Calculated properties

formula & space group & method & remark & enthalpy of mixing ΔH$_{mix}$ from the P4/mmm end members LaNiO$_{2}$ and LaNiN$_{2}$ [meV atom⁻¹] \\
\hline
La2Ni2ON3 & Fmmm & r2SCAN+rVV10 & doubtful: the cell and its end members may not have kept one structure & -28.93 \\